Calculated properties

With r2SCAN+rVV10 on r2SCAN geometries, we obtain for a single Sb atom inserted into an amorphous SiCN:H network with 39 at.% H (q = -1, EF = Eg/2 above the VBM, average of the lowest-energy sites of all cells) (remark: not checked against measurements; the glass is a bond-switching model) a formation energy in the Sb-rich limit (bulk Sb reference) of 1.42 eV and a formation energy with μ_Sb set to the energy of an isolated Sb atom of -1.37 eV. With DFT-LDA, we obtain for wurtzite Al0.83Sc0.17N with Lu on 4.17% of the cation sites (stress-free, one quasi-random Al38Sc8Lu2N48 cell) (remark: the same calculation in r2SCAN+rVV10 missed its lab check) an electromechanical coupling coefficient k_t² of 15.1 %. With r2SCAN+rVV10//rev-vdW-DF2, we obtain for the (100) surface plane of pentamolybdenum trisilicide (Mo₅Si₃) in I4/mcm, #140 (outer planes as cut: Mo2/Mo2Si2/Mo2/Si2 at depths of 0.0/0.7/1.5/2.4 Å, axes: 9.7 × 9.7 × 4.9 Å) (remark: not checked against measurements) a surface formation energy (at mid-range chemical potentials) of 3.33 J/m². With optB88-vdW//rev-vdW-DF2, we obtain for the bond-breaking step that turns adsorbed CH₂NH₂ into adsorbed CH₂NH plus hydrogen adatom on Co/Si-terminated CoSi₂(110) (remark: the same calculation in rev-vdW-DF2 missed its lab check) a transition-state energy relative to the adsorbed reactant of 0.85 eV. Calculations on a Ga DB (As_2O back-bonded) near Al₂O₃/In₀.₅Ga₀.₅As(001) with cation termination (0.5 Å into the In0.5Ga0.5As from interface 2, the lower cation-terminated (001) face of In0.5Ga0.5As against Al2O3, total charge 0, reaction: Ga• + H2 → Ga-H + H) with RPBE (remark: one path at one site in one model; the released atom ends up bonded, not free; no saddle lies above both ends; not checked against measurements) yield a transition-state energy relative to the isolated neutral dangling bond and gas-phase H₂ of 1.40 eV. Calculations on an O atom (bonded to 2 Ga and 1 Zn; 2.45 Å from the defect) at interstitial H (charge -1; as a hydroxyl; nearest metals Ga at 2.4 Å, Ga at 2.4 Å, Ga at 2.5 Å, Ga at 2.5 Å and Ga at 2.6 Å) in amorphous oxide of Ga and Zn in the atomic ratio 2:1 with LAK on r2SCAN geometries (remark: such values missed their lab check; a learned potential made the glass; metals trap two of the electrons, and in HSE06 such forms are almost never as stable as charge +1) yield a NQCC C_Q for ¹⁷O of 5.48 MHz. Calculations on an ordered monolayer of the amine C4H11N (R-NH2 → RNH2*, R = butyl) on clean monoclinic HfO₂(001) (coverage 3.79 molecules nm⁻², 1 per surface cell) with rev-vdW-DF2 (remark: this kind of calculation missed its lab check; such changes were mostly too negative) yield a ΔWF upon coating (vacuum-level offset, band bending not included) of -2.51 eV. With DD-PBE0 on HSE06 geometries, we obtain for oxygen-site fluorine (FO) in monoclinic zirconia in P2₁/c, #14 (charge 0, spin 1/2, on the O site with 3 Zr at a mean 2.09 Å, about C1 symmetry, nucleus: Zr with 7 O at 2.07 to 2.29 Å, 3.32 Å from the atom with the most spin) (remark: not checked against measurements) a quadrupolar coupling constant of ⁹¹Zr of -21.8 MHz. Calculations on gaseous RuMe3 (name: trimethylruthenium) with ωB97M-V//ωB97X-D3(BJ) yield a Ru 4d character of the added electron's orbital in the geometry-optimised anion of 80 %, a Ru 5s character of the added electron's orbital in the geometry-optimised anion of 14 % and an RMS orbital radius of the additional electron in the relaxed negative ion of 1.5 angstrom. With r²SCAN, we obtain for chlorine at the (112̄2)[11̄00] symmetric tilt grain boundary in hcp ruthenium (lowest-energy site, one solute atom per 0.95 nm²) a distance from the Cl solute to the nearest Ru atom of 2.29 angstrom, an atoms-in-molecules (AIM) charge of the Cl solute atom of -0.50 e and a Voronoi cell volume of the Cl solute of 14.6 Å³. Calculations on gaseous Zr(OMe) (name: methoxozirconium) with r2SCAN-D4//ωB97X-D3(BJ) (remark: not checked against measurements) yield an IE_v of 5.78 eV, an adiabatic IE of 5.75 eV, an electron affinity (vertical) of 0.40 eV, an EA_adiab of 0.51 eV and a VDE (anion) of 0.59 eV. Calculations on a surface O atom (bonded to Si, and to Hf of the adsorbate; 0.1 Å above the adsorbate-free surface's top heavy atom) beside reacted Hf(NEtMe)4 (turned into C12H34HfN4 (with H2 from the slab, on O)) on α-cristobalite SiO₂(101) slab with single (Q3) silanols at a coverage of 4.9 nm⁻² (adsorbed at an areal density of 0.61/nm²) with PBEsol ΔSCF on r2SCAN+rVV10 geometries (remark: its lab check passed, but had no case like this; other products may be lower) yield a binding energy Eb of the oxygen 1s level with respect to the vacuum level of the surface without adsorbates (calibrated to one measured line) of 536.99 eV and an EB(O 1s) − EB(substrate O 1s) of -0.95 eV.